amorphous silicon oxycarbide with 9% C and no H (modelled as Si42C10O64), reaction Si-O + NH3 → Si-NH2 + H-O of one molecule with one Si-O bond, at one 1.67 Å bond picked for a low transition state, with the attacked Si bonded to 4 O, and the leaving O to 2 Si at an angle of 158° to the bond
functional: r²SCAN+rVV10
remark: the glass is a bond-switching model
ΔZPE‡ relative to the separated gas molecule and glass host: 0.11 eV
ZPE-corrected minus uncorrected reaction energy (both measured from the free gas and the empty glass): 0.08 eV

Ru(PF₃)₄(ads) on RuAl(100) with Al termination
functional: r²SCAN+rVV10//rev-vdW-DF2
remark: the same calculation in rev-vdW-DF2 missed its lab check; some starts fell apart, so it may be short-lived
reaction energy to form it from solid ruthenium and gaseous HF, PH₃ and H₂: -10.35 eV

reaction SiN(C(CH3)(NCH(CH3)2))(CH(CH3)2)* → iPr-amd* + Si* on Ni/Si-terminated NiSi(111), iPr-amd: N,N'-diisopropylacetamidinate
functional: optB88-vdW//rev-vdW-DF2
remark: not checked against measurements
reaction energy with each species adsorbed separately: -0.29 eV

N impurity at the coincidence-matched Rh(111)/Ta(110) (bcc) heterointerface, lowest-energy interstitial configuration, solute areal density 1/(0.75 nm²), 6-to-5 surface-cell match at 19.5° rotation, Ta strained -0.4% and -2.4% to fit
functional: DFT-r2SCAN
remark: not checked against measurements; an idealized interface, with no sites tried inside the Ta
segregation energy from interstitial solution in bulk rhodium (negative when the solute is bound): -3.54 eV

zinc-blende AlAs (F-43m), interstitial Mg, charge +2, no free-carrier scattering, 1e20 defects/cm³
functional: r²SCAN + T-matrix and Boltzmann transport
remark: this method missed its lab check on dopants that give free carriers; the defect's scattering is probably a little low
lattice thermal conductivity at room temperature with defect scattering from force-constant changes only (defect mass neglected): 53.5 W/mK

the gas-phase dissociative electron attachment e⁻ + FeI(CO)2 → FeI(CO)⁻ + CO
functional: B2GP-PLYP-D3(BJ)//ωB97X-D3(BJ)
remark: not checked against measurements
thermodynamic threshold (T = 0 K): -0.48 eV

Ru(0001) with a quarter monolayer of atomic oxygen adsorbed at hcp hollows in a (2×2) arrangement, C atom (bonded to 3 H and O) of intact adsorbed MeOH, areal coverage of 0.99 per square nanometer
functional: r²SCAN+rVV10
length of the C–H bond: 1.09 Å
length of the C–O bond: 1.44 Å
vertical distance above the highest heavy atom of the adsorbate-free surface: 2.0 Å

polar orthorhombic (Pca21) Hf₀.₅Zr₀.₅O₂ with Al on 6.25% of the cation sites and compensating vacancies on 1.56% of the O sites, (111)-oriented film at -2% epitaxial strain, biaxial, one Hf₁₅Zr₁₅Al₂O₆₃ special quasirandom structure, uniform switching through the Pbcm phase, oxygen ions passing through the cation planes
functional: HSE06 on r²SCAN+rVV10 geometries
remark: not checked against measurements; the polar phase is strongly distorted
activation barrier for ferroelectric switching: 164.6 meV per formula unit